Within r2SCAN on r2SCAN+rVV10 geometries, a C atom (bonded to 3 H and N; one of 2 alike) of intact adsorbed SiMe3(NMe2) on bare β-Ga2O3(010) (coverage 0.73 per nm²) (remark: the surface is metastable, as it has a lower form) is found to have a Bader charge of C (ground state) of 0.22 e, a Bader charge of C (with the core hole, counting its charge) of -0.82 e, an adsorbate's gain of Bader electrons with the core hole (which overstates the charge transfer) of 0.13 and a range of the initial-state C 1s shifts over the like atoms (highest less lowest) of 0.24 eV. As substituting for Ga near the interface between Al2O3 and As-terminated In0.5Ga0.5As(001) (in In0.5Ga0.5As, 5.4 Å off interface 2, lower face (001) of In0.5Ga0.5As terminated by As against Al2O3, bonded to 4 As) was studied in HSE06 (remark: one site in one model; this method missed its lab check), where its isotropic As-75 hyperfine coupling of the atom with the most spin (charge state -1) equals 19.1 MHz. Within PBEsol, the band of the C-H stretch of CH3 bonded to three Mo (one mode per cell) at the reacting site before the step Me* → CH2* + H* (earlier: Me is adsorbed alone) on bare Mo(110) (1.1 nm² cell) (remark: such values missed their lab check in r2SCAN+rVV10) is found to have a harmonic wavenumber of 2759 cm-1. Within r2SCAN, H diffusion along the coincidence interface of Mo(110) with β-Si3N4(0001) (domain-matched at 15:2 surface unit cells, 19.5° twist, Si3N4 carrying strains of 3.6% and 1.5%) (remark: this method missed its lab check; an idealized interface) is found to have a segregation energy from its most stable site in bulk Mo (negative if bound) of -1.09 eV. tetragonal P42/nmc Hf0.25Zr0.75O2 with Ca substituting 6.25% of the cation sites and charge-compensating vacancies on 3.12% of the O sites (zero stress, one Zr23Hf7Ca2O62 special quasirandom structure (SQS)) was studied in r2SCAN+rVV10 (remark: not checked against measurements; the tetragonal cell is distorted, and is tetragonal only on average), where its mean optical permittivity equals 4.87. gaseous Ge(hmds)(OH)⁺ (doublet, cation of: (bis(trimethylsilyl)amido)(hydroxo)germanium) was studied in ωB97X-D3(BJ), where its Ge-N distance equals 1.947 Å, its Ge-O distance equals 1.767 Å and its N-Ge-O angle equals 92 degrees. Within optB88-vdW//rev-vdW-DF2, Ir(cod)Cp adsorbed on Ir(211) precovered with 7.7 NH per nm² (1.82 nm² cell, cod: 1,5-cyclooctadiene) (remark: the same calculation in rev-vdW-DF2 missed its lab check on clean surfaces) is found to have a formation energy (against Ir(cod)Cp(g)) of -1.01 eV and a change in adsorption energy from the clean surface (positive if weaker) of 2.96 eV. an O vacancy with added N near the interface of monoclinic HfO2(001) on amorphous SiO2 (interface 1, 5.9 Å deep in the monoclinic HfO2) was studied in HISS (remark: one site in one model; not checked against measurements), where its passivation reaction energy (negative if exothermic) exchanging atoms with N2 molecules (Fermi level at mid-gap of monoclinic HfO2) equals 0.54 eV and its passivation reaction energy (negative if exothermic) from NH3, releasing 3/2 H2 (Fermi level at mid-gap of monoclinic HfO2) equals 1.77 eV. The complex formed by aluminum incorporated on the yttrium sublattice and fluorine incorporated on the oxygen sublattice in C-type Y2O3 (charge +1, on the Y site with 6 O at 2.25 to 2.33 Å, atom: F with 3 Y at 2.25 to 2.31 Å, 3 O at 2.77 to 2.86 Å and 1 Al at 2.91 Å, part of the defect) was studied in r2SCAN, where its Bader charge of F (ground state) equals -0.85 e. Within r2SCAN+rVV10, OH adsorbed on a fluorinated MgO(111) surface with 13.1 F per nm² in bridging sites (non-dissociative adsorption, θ = 1.09 nm⁻²) is found to have a net Bader charge on the adsorbate of -0.01 e, a vacuum level shift on adsorption of 0.31 eV and a magnitude of the adsorbate's Hirshfeld spin moment of 0.98 μB. The complex formed by carbon incorporated on the oxygen sublattice and magnesium incorporated on the zirconium sublattice in monoclinic ZrO2 (P21/c) (most stable geometry for each charge state) was studied in HSE06 (remark: the supercell may bias an open shell's anisotropy; not checked against measurements), where its lowest principal value of the elastic dipole (positive if it expands the crystal) (charge 0) equals -4.4 eV, its middle principal value of the elastic dipole (positive if it expands the crystal) (charge 0) equals -1.4 eV and its highest principal value of the elastic dipole (positive if it expands the crystal) (charge 0) equals 6.4 eV. Within HSE06 ΔSCF on r2SCAN geometries, the complex formed by lanthanum incorporated on the zirconium sublattice and scandium incorporated on the hafnium sublattice in ordered Hf0.5Zr0.5O2 (Pc) (polar orthorhombic phase, Hf and Zr in alternate (001) planes, charge 0, atom: Zr with 8 O at 2.00 to 2.47 Å, 3.7 Å from the defect) (remark: such values missed their lab check, which had only other elements) is found to have a core-level Zr 3d binding-energy shift (relative to the perfect crystal) of 0.20 eV. Within HSE06-D3//r2SCAN+rVV10, CH4 adsorbed on a free monolayer of MoSe2 (coverage 0.66 per nm², intact) (remark: not checked against measurements) is found to have an adsorption energy (negative if bound) of -0.18 eV. Within transition-state theory on r2SCAN+rVV10 with PBEsol's prefactor, Ru adatom on Ru(0001) at a B step with a triangular microfacet and Si at every third edge site (remark: this method missed its lab check on barriers; the program warned about an electronic state; functionals disagree on its spin; the slab's magnetism may be an artefact; the added element's arrangement is assumed; the prefactor is assumed, and may be tenfold off) is found to have a rate per path of descending the step by exchange (25 °C) of 1.1e+09 s⁻¹, a rate per path of descending the step by exchange (100 °C) of 5.5e+09 s⁻¹, a rate per path of descending the step by exchange (250 °C) of 3.5e+10 s⁻¹ and a rate per path of descending the step by exchange (400 °C) of 9.7e+10 s⁻¹. A surface Ge atom (bonded to 3 Ge, and to Cl of the adsorbate; 0.5 Å below the adsorbate-free surface's top heavy atom; one of 2 alike) beside the adsorbed product of the step MoO2Cl* → MoO2* + Cl* (earlier: MoO2Cl2 dissociates at its bond to Cl) on bare Ge(100) in the p(2×2) buckled-dimer reconstruction (coverage = 0.78/nm2) was studied in r2SCAN+rVV10 (remark: the product may have lower forms), where its shortest bond length Ge-Ge equals 2.44 Å, its longest bond length Ge-Ge equals 2.49 Å and its bond length Ge-Cl (to the adsorbate) equals 2.18 Å. An O atom (bonded to 2 In and 1 Ga; 2.26 Å from the defect) at an O vacancy holding two H (charge +2; as one H on metal and a hydroxyl; the missing O was bonded to 1 In, 2 Ga and 1 Zn; nearest metals Ga at 1.7 Å, Zn at 2.0 Å, In at 2.2 Å, Ga at 2.9 Å and In at 3.8 Å) in amorphous InGaZnO_x (In/Ga/Zn molar ratio 2/1/1) was studied in r2SCAN (remark: not checked against measurements; a learned potential made the glass; without the cell's charged background, about 0.2 eV higher per unit of positive charge; with the core hole its sign may differ), where its initial-state O 1s binding-energy shift (relative to its element's mean in the defect-free film) equals -0.31 eV and its initial-state O 1s binding-energy shift (relative to the same atom without the defect) equals 0.14 eV.